We ran HSE06 on the barium zinc iridium oxide Ba2ZnIrO6 in #225 and found that its ion-clamped dielectric constant is 5.60, its refr. index is 2.37, its linear birefringence is 0.000, its electronic zero-frequency reflectivity R(0) is 0.165 and its electronic polarizability volume is 19.2 Å³ per formula unit.